compound & method & result \\
\hline
Ni(cyclo[CCHCHCHCH])(NO) adsorbed on Al/Ni-terminated NiAl(110) & rev-vdW-DF2 & shortest bond from adsorbate Ni to surface Ni 2.44 Å; shortest bond from adsorbate Ni to surface Al 2.50 Å; shortest bond from adsorbate C to surface Al 2.05 Å; shortest bond from adsorbate N to surface Ni 1.88 Å; shortest bond from adsorbate N to surface Al 1.90 Å; shortest bond from adsorbate O to surface Al 1.85 Å \\
Ni(cyclo[CCHCHCHCH])Cp adsorbed on Ni(111) & rev-vdW-DF2 & shortest bond from adsorbate Ni to surface Ni 2.42 Å; shortest bond from adsorbate C to surface Ni 1.97 Å; longest Ni-C bond length within the adsorbate 2.17 Å; longest C-C bond length within the adsorbate 1.48 Å \\